MgMoN2 (space group P63/mmc), (11-20) surface, 4.3 Å film by MS1 (remark: doubtful: it includes the strain energy of another functional's geometry) -> surface energy per unit area 3.02 J m-2